Simulation summary

At the r²SCAN+rVV10 with HSE06 band edges level, tetragonal BST50(110) [perovskite (100)] with a tetragonal hafnium oxide (001) overlayer shows a VBM of HfO2 relative to BaSrTi2O6 of -0.98 eV and a CBM of HfO2 relative to BaSrTi2O6 of 2.02 eV. At the r²SCAN+rVV10 level, the cubic platinum(111)/orthorhombic SrCaSi(001) interface (remark: this method failed a lab check: work of separation) shows a work of separation of 3.21 J/m2. At the r²SCAN+rVV10 level, the monoclinic Ta2Se3(10-1)/cubic lutetium oxide (100) interface (remark: this method failed a lab check: work of separation) shows a work of separation of 1.20 J/m2. According to r2SCAN meta-GGA, Fe3Si on AlGaN2(000-1) has an interfacial energy σ of 1.96 J/m2. At the r²SCAN+rVV10 with HSE06 band edges level, tetragonal xenon difluoride (101) with a trigonal hafnium diselenide (0001) overlayer shows a VBM of HfSe2 relative to XeF2 of 2.65 eV and a CBM of HfSe2 relative to XeF2 of -0.23 eV. At the r²SCAN+rVV10 level, the orthorhombic scandium digermanide (010)/tetragonal copper zinc germanium selenide (001) interface (remark: this method failed a lab check: work of separation) shows a work of separation of 1.44 J/m2. At the r²SCAN+rVV10 level, C2/m Ga4GeO8(20-1) on P63/mmc WSe2(0001) shows a work of separation of 0.25 J/m2, a minimum atom–atom distance between film and substrate of 3.02 Å and an interface dipole potential of 0.82 eV. At the r²SCAN+rVV10 level, the tetragonal zirconium dihydride (101)/cubic cobalt monosilicide (110) interface shows a work of separation of 2.18 J/m2, a minimum atom–atom distance between film and substrate of 1.72 Å and a contact potential V_c of -1.31 eV. At the HSE06 hybrid DFT level, I-42d CuInS2(103) on I-42d AgAlS2(103) (remark: not checked against measurements) shows a VBM of CuInS2 relative to AgAlS2 of 0.87 eV and a CBM of CuInS2 relative to AgAlS2 of -1.13 eV. At the r²SCAN with HSE06 band edges level, a Nb3Pt contact on 6H-SiC(0001) (remark: this method failed its lab check) shows a barrier height Φ_Bn of 0.65 eV and a barrier height Φ_Bp of 2.25 eV. At the r2SCAN meta-GGA level, amorphous SiO2/largely crystalline HfO2 with an oxide layer of Ce (dose 10.9×10¹⁴ cations/cm²) (remark: a learned potential made the glass; this method failed its lab check) shows a change in threshold voltage of -0.742 V, a change in thickness on adding the layer of 4.486 Å and an energy per cation with respect to the bulk crystalline oxide of 0.563 eV. According to r²SCAN+rVV10 with HSE06 band edges, tetragonal barium titanate (110) with a tetragonal tin dioxide (100) overlayer has a VBM of SnO2 relative to BaTiO3 of -0.59 eV and a CBM of SnO2 relative to BaTiO3 of -1.03 eV. At the r²SCAN with HSE06 band edges level, a TiZn2 contact on aluminum nitride (0001) (remark: this method failed its lab check) shows a barrier height Φ_Bn of 2.63 eV and a barrier height Φ_Bp of 2.98 eV. According to r²SCAN+rVV10, cubic cadmium telluride (100) with a cubic silver iodide (100) overlayer, coincidence cell 2 (remark: not checked against measurements) has a VBM of AgI relative to CdTe of 0.30 eV and a CBM of AgI relative to CdTe of 0.92 eV. According to r²SCAN+rVV10 with HSE06 band edges, Fd-3m La2Zr2O7(110) on P21/m Bi2In4S9(001) has a VBM of La2Zr2O7 relative to Bi2In4S9 of -1.63 eV and a CBM of La2Zr2O7 relative to Bi2In4S9 of 1.61 eV. According to r²SCAN+rVV10, a niobium(110) coating on calcium titanate (001) (orthorhombic perovskite type) has an interface distance d_int of 1.46 Å. At the r²SCAN+rVV10 level, the orthorhombic dinickel silicide (100)/tetragonal SrZnF4(112) interface (remark: this method failed a lab check: work of separation) shows a work of separation of 1.10 J/m2. According to r²SCAN+rVV10 with HSE06 band edges, silicon carbide (100) [F-43m] with a cubic gallium nitride (100) overlayer, coincidence cell 2 has a VBM of GaN relative to SiC of -0.31 eV. Experiment gives the interface of GaN with SiC a valence band offset of 0.48 eV (in size, (0001) face, type II, capacitance-voltage). According to r²SCAN+rVV10, the cubic rhodium(100)/cubic scandium trialuminide (100) interface has a work of separation of 5.02 J/m2, a minimum atom–atom distance between film and substrate of 2.35 Å and a contact potential V_c of 0.76 eV. According to r²SCAN+rVV10 with HSE06 band edges, an iridium(111) coating on antimony trioxide (100) (valentinite type) has a barrier height Φ_Bn of 1.44 eV. According to r²SCAN with HSE06 band edges, a Ni2In contact on gallium nitride (0001) (remark: this method failed its lab check) has a barrier height Φ_Bn of 0.60 eV and a barrier height Φ_Bp of 2.55 eV. According to r2SCAN meta-GGA, a Mg2La contact on InGaP2(001) has an interfacial energy σ of -1.52 J/m2. At the r²SCAN+rVV10 with HSE06 band edges level, monoclinic xenon tetrafluoride (10-2) with a cubic aluminum arsenide (110) overlayer shows a VBM of AlAs relative to XeF4 of 0.20 eV and a CBM of AlAs relative to XeF4 of -2.47 eV. According to r²SCAN+rVV10 with HSE06 band edges, tetragonal germanium dioxide (100) with an orthorhombic scandium(III) sulfide (001) overlayer has a VBM of Sc2S3 relative to GeO2 of 2.89 eV and a CBM of Sc2S3 relative to GeO2 of 1.07 eV.